Calculated properties

monoclinic Ga$_4$O$_5$ (P2$_1$) by r2SCAN -> enthalpy of formation -1.85 eV/atom
monoclinic La$_3$Sc$_2$AlO$_9$ (C2/c) by SCAN -> enthalpy of formation -3.78 eV/atom
V6MnSn (Pm-3) by r2SCAN -> enthalpy of formation -0.06 eV/atom
hexagonal Ir$_3$In$_3$B (P-62m) by r2SCAN+rVV10 -> enthalpy of formation -0.29 eV/atom
orthorhombic Nb$_2$PdSn$_2$ (Imma) by r2SCAN -> enthalpy of formation -0.25 eV/atom
tetragonal Ti$_5$Mn$_4$ (I4/mmm), spin polarization neglected by r2SCAN -> enthalpy of formation -0.04 eV/atom
monoclinic LiP (P2$_1$/c) by r2SCAN -> enthalpy of formation -0.61 eV/atom
CrAg (P4/nmm) by r2SCAN -> enthalpy of formation 0.03 eV/atom